Calculated properties

Task: estimate the r2SCAN+D4 result for the (015) surface of LiSbS2 [Pnma].
Answer: surface energy 0.4 J/m^2

Q: What does PBEsol give for the (111) surface of Nb6O [Fddd]?
A: The surface energy is 2.4 J/m^2.

Task: estimate the r2SCAN result for the (101) surface of Ti6GeSi [P-4].
Answer: surface energy 2.0 J/m^2

Q: What does r2SCAN give for the (11-2) surface of Co19Si8B4 [C2]?
A: The surface energy is 2.3 J/m^2.

Q: What does r2SCAN give for the (001) surface of KTh2S4 [P21/m]?
A: The surface energy is 0.2 J/m^2.

Q: What does r2SCAN give for the (10-16) surface of YPt2Al [P63/mmc]?
A: The surface energy is 1.5 J/m^2.

Q: What does r2SCAN give for the (20-1) surface of LaSeO3F [P21/c]?
A: The surface energy is 0.6 J/m^2.

Task: estimate the r2SCAN+rVV10 result for the (001) surface of silver(I) iodide (AgI) [P4/nmm].
Answer: surface energy 0.1 J/m^2